First-principles data

WC gives the (010) surface of Sr2Ga2Al [C2/m] (4.6 Å film) an electron work function of 1.67 eV.

mBEEF gives a (11-20) thin film of BaMoF₆ (about 11 Å thick (on the ordered crystal's own axes), with Br for the outermost F) an electron work function of 6.51 eV.

DFT (r2SCAN) gives a (0001)-oriented surface of rhombohedral Ag₆Al [#148] (11.6 Å film) an electron work function of 4.56 eV.

HISS predicts that a (11-20)-oriented surface of rhombohedral Hf₂Ti₂C₃N [#166] (7.9 Å film) has an electron work function of 3.66 eV.